Q: What does r2SCAN+rVV10 give for Y2MgCBr4 (R-3m)?
A: The crystallographic density Dx is 4.50 g/cm^3, the decomposition energy ΔEd (compound minus competing phases) is 1 meV per atom and the cohesive energy of the solid is 4.63 eV atom⁻¹.

Task: estimate the r2SCAN+rVV10 result for Sn4Sb5Te3 (P-3m1).
Answer: crystallographic density Dx 6.74 g/cm^3, decomposition energy ΔEd (compound minus competing phases) 40 meV per atom, cohesive energy of the solid 3.05 eV atom⁻¹ and DOS at the Fermi level 0.42 per eV per atom